{"compound": "Bi2IrO5", "space_group": "#13", "method": "r2SCAN+rVV10", "E_f [eV atom⁻¹]": -1.05}